At the MACE-MPA-0 (machine-learned potential) level, Mn3Co4Al [Cmmm] (+0.75% biaxial strain in the (001) plane) shows a volume of 11.9 Å3/atom.
At the r2SCAN meta-GGA level, tetragonal MgPd5Al4 intermetallic [P4/mmm, no. 123] (biaxial ε∥ = -1%, (100) plane) shows a c-axis lattice parameter of 15.41 Å, a mass per unit volume of 7.633 g/cc, a mean nearest-neighbor separation of 2.629 Å, a minimum first-shell coordination distance d_min of Mg of 2.781 Å, a maximum distance from Mg to its first-shell neighbors of 3.165 Å and a strain perpendicular to the (100) plane of 1.298 %.
At the MS2 level, cubic VMn2 intermetallic [Fd-3m, no. 227] shows a density of states N(E) averaged over approximately EF ± 0.2 eV of 1.289 states/eV per atom.
At the HSE06 hybrid DFT level, tetragonal calcium manganese phosphide (CaMn2P2) [I4/mmm, no. 139] (↑↓↑↓ spin stacking of (110) planes) shows a net spin moment of 0.00 μB/atom.